Calculated properties

GGA-PBEsol gives V5IrGa2 (space group I4/mmm) a cell volume per atom of 13.3 Å³ per atom.